HSE run on LaPdGaAl (R3m), (11-20) surface, 6.4 Å film finished: work function φ = 3.83 eV
BEEF-vdW run on Ni2ZrMg (110) (No. 225), 4.4 Å thick film finished: work function φ = 3.88 eV
GGA-PBEsol run on Hf2IrPd, (001) film, about 9 Å thick (on the ordered crystal's own axes), with Rh for the outermost Ir finished: work function φ = 4.14 eV
HSE run on AgMo6 (100) (No. 69), 7.8 Å thick film finished: work function φ = 3.85 eV